Calculated properties

With revTPSS, we obtain for tetragonal La2NiSnO6 (space group P4/mmm) a magnetic moment of 0.18 μB/atom. Calculations on orthorhombic Ta3W2Mo3 (space group Imm2) with PBEsol yield a formation energy of -0.09 eV/atom. With Stillinger-Weber (force field), we obtain for orthorhombic Cd2Hg2SeTe3 (space group Fmm2) a shear modulus (Hill average) of 18.53 GPa, a Young's modulus (Hill average) of 48.85 GPa, a Poisson's ratio (Hill average) of 0.318, a longitudinal speed of sound in a polycrystal of 3.151 km/s, a transverse speed of sound in a polycrystal of 1.628 km/s and an elastic Debye temperature of 170.4 K. Calculations on tetragonal VSe2 (space group P42/mnm) with r²SCAN (remark: doubtful: it relaxed to a cell whose proportions differ from the given one's by over 8%) yield an elastic constant C44 of 34.27 GPa and a largest spin moment on one atom of 1.741 μB. With DD-r2SCANH, we obtain for triclinic Zn3SnHg2S6 (space group P1) (-2.4% uniaxial strain parallel to [100]) a calculated band gap of 1.48 eV. Calculations on tetragonal Eu4Sb2O (space group I4/mmm) ((001) biaxial strain, ε = +0.8%) with PBEsol yield a magnetic moment of 4.00 μB/atom. With HSE06, we obtain for Sr2HfIrO6 (space group C2/m) a largest spin moment on one atom of 0.581 μB. With LDA, we obtain for tetragonal Hf2FeZn (space group P4/mmm) a magnetic moment of 0.09 μB/atom. With PET-OMat-S (machine-learned potential), we obtain for orthorhombic Ga2SSe2 (space group Immm) a formation energy of -0.35 eV/atom. Calculations on tetragonal Fe2Pt5Ni2Si (space group P4/mmm) with HSE06 yield a density of states within about 0.2 eV of the Fermi level of 0.288 states/eV per atom, a spin polarisation near the Fermi level of -24.72 % and a largest spin moment on one atom of 3.397 μB. With r²SCAN, we obtain for rhombohedral In4NAs2Sb (space group R3m) (-3% uniaxial strain parallel to [0001]) a density of states within about 0.2 eV of the Fermi level of 0.108 states/eV per atom, an energy relative to the unstrained cell of 7.469 meV/atom and a uniaxial stress, positive in tension of -2.848 GPa. Calculations on tetragonal Ta2PdSb3 (space group P-4m2) with PET-OMat-S (machine-learned potential) yield a shear modulus (Hill average) of 57.53 GPa, a Young's modulus (Hill average) of 149.6 GPa, an elastic constant C11 of 164.1 GPa, an elastic constant C12 of 112.8 GPa, an elastic constant C13 of 87.89 GPa and an elastic constant C33 of 223.4 GPa.